the K2SiF6(111)/Rb2Se(111) heterointerface was studied in r2SCAN+rVV10 with HSE06 band edges, where its valence-band offset (K2SiF6 minus Rb2Se) equals -6.32 eV and its conduction-band offset (K2SiF6 minus Rb2Se) equals 1.25 eV.
a RhIn contact to Ge(001) was studied in r2SCAN with HSE06 band edges (remark: this method failed its lab check), where its barrier height ΦBn equals 0.66 eV and its barrier height ΦBp equals -0.01 eV.
HfSi2(001) on top of monoclinic MoO2(10-1) was studied in r2SCAN+rVV10, where its work of separation equals 1.96 J/m^2, its shortest interatomic distance across the interface equals 1.68 angstrom and its contact potential difference Φ(HfSi2) − Φ(MoO2) equals -0.39 eV.
Al_Si at the B-type CoSi2/Si(111) interface (1.95×10¹⁴ per cm²) was studied in hybrid DFT (HSE06) (remark: the contact is strongly strained; an idealized interface; the same calculation in r2SCAN failed its lab check), where its energy difference ΔE for Si-site substitution in bulk-like Si, measured from the main interface site equals 1.66 eV, its E(Si site, 3rd atomic layer of Si) − E(main interface site) equals 1.53 eV, its relative energy when substituting for Si in the first CoSi2 atomic layer (main interface site = 0) equals 0.00 eV and its site energy when replacing silicon in the interior of CoSi2, with the main interface site taken as zero equals 0.53 eV.
Rh2Si on Si(111), with segregated Al was studied in r2SCAN with HSE06 band edges (remark: this method failed its lab check), where its barrier height ΦBn equals 0.63 eV and its barrier height ΦBp equals 0.49 eV.
C2/m As2Te3(001) on R-3m RbLaO2(10-14) was studied in r2SCAN+rVV10 with HSE06 band edges, where its valence-band offset (As2Te3 minus RbLaO2) equals 1.40 eV and its conduction-band offset (As2Te3 minus RbLaO2) equals -2.68 eV.
Ni2Si(100) on top of SrWO4(112) was studied in r2SCAN+rVV10 with HSE06 band edges (remark: this method failed a lab check: a barrier's change between two metals on one substrate), where its barrier height ΦBn equals 1.27 eV and its barrier height ΦBp equals 4.67 eV.
amorphous Al0.7Mg0.3O1.35 on 4H-SiC was studied in r2SCAN with hybrid band edges (remark: a learned potential made the glass), where its valence-band offset (4H-SiC minus Al0.7Mg0.3O1.35) equals 2.654 eV.